Computed values

We ran r²SCAN+rVV10 on Cu$_{2}$C$_{3}$N$_{3}$H$_{5}$I$_{2}$ (P$\bar{1}$) and found that its H 1s PDOS per atom integrated over occupied states is 0.6, its DOS-weighted average of E − E$_{VBM}$ over occupied H 1s states is -7.59 eV, its I 5p PDOS per atom integrated over occupied states is 5.5 and its DOS-weighted average of E − E$_{VBM}$ over occupied I 5p states is -2.87 eV.